First-principles data

1. Cu14Ni2Te15 (Pm), (001) surface, slab: large: learned potential, on a structure that it relaxed and DFT didn't adsorption energy of H by a learned potential, on a structure that it relaxed and DFT didn't -0.37 eV, adsorption energy of S by a learned potential, on a structure that it relaxed and DFT didn't -1.79 eV, adsorption energy of H less that of S by a learned potential, on a structure that it relaxed and DFT didn't 1.42 eV
2. nickel monophosphide (NiP) (Pbca), (001) slab, slab: large: learned potential, on a structure that it relaxed and DFT didn't adsorption energy of H by a learned potential, on a structure that it relaxed and DFT didn't -0.24 eV, adsorption energy of S by a learned potential, on a structure that it relaxed and DFT didn't -0.20 eV, adsorption energy of H less that of S by a learned potential, on a structure that it relaxed and DFT didn't -0.04 eV
3. Mo3VC3(100) slab (Pm-3m): learned potential, on a structure that it relaxed and DFT didn't adsorption energy of H by a learned potential, on a structure that it relaxed and DFT didn't -0.75 eV, adsorption energy of OH by a learned potential, on a structure that it relaxed and DFT didn't -0.50 eV, adsorption energy of H less that of OH by a learned potential, on a structure that it relaxed and DFT didn't -0.25 eV
4. TaHfC2(110) slab (P4/mmm): learned potential, on a structure that it relaxed and DFT didn't adsorption energy of H by a learned potential, on a structure that it relaxed and DFT didn't 0.18 eV, adsorption energy of N by a learned potential, on a structure that it relaxed and DFT didn't 0.44 eV, adsorption energy of H less that of N by a learned potential, on a structure that it relaxed and DFT didn't -0.26 eV
5. MoTiN2(10-13) slab (P6_3/mmc): learned potential, on a structure that it relaxed and DFT didn't adsorption energy of H by a learned potential, on a structure that it relaxed and DFT didn't -0.55 eV, adsorption energy of OH by a learned potential, on a structure that it relaxed and DFT didn't -1.82 eV, adsorption energy of H less that of OH by a learned potential, on a structure that it relaxed and DFT didn't 1.26 eV
6. Ta2NbN3 (P-62m), (10-11) surface: learned potential, on a structure that it relaxed and DFT didn't adsorption energy of H by a learned potential, on a structure that it relaxed and DFT didn't -1.00 eV, adsorption energy of O by a learned potential, on a structure that it relaxed and DFT didn't -2.04 eV, adsorption energy of CO by a learned potential, on a structure that it relaxed and DFT didn't -1.41 eV
7. C11b niobium disilicide(001) slab (I4/mmm), slab: large: learned potential, on a structure that it relaxed and DFT didn't adsorption energy of H by a learned potential, on a structure that it relaxed and DFT didn't -0.48 eV
8. CoGeSb (P21/c), (100) surface, slab: large: learned potential, on a structure that it relaxed and DFT didn't adsorption energy of H by a learned potential, on a structure that it relaxed and DFT didn't -0.21 eV, adsorption energy of S by a learned potential, on a structure that it relaxed and DFT didn't -0.92 eV, adsorption energy of H less that of S by a learned potential, on a structure that it relaxed and DFT didn't 0.71 eV